Simulation summary

According to DFT (PBE), the (0001) surface of Mg-Au compound Mg$_3$Au (P6$_3$/mmc) (thickness t = 4.3 Å) has a N(E) within ~0.2 eV of E$_F$ of 0.374 states/eV per atom.